Simulation summary

MgYNiCu [F-43m] | OFR2 (remark: doubtful: it includes the strain energy of another functional's geometry) | formation energy per atom: -0.19 eV per atom
MgRu2Ge2 [I4/mmm] | DFT (r2SCAN) | lattice parameter a: 4.212 Å | lattice parameter c: 9.550 Å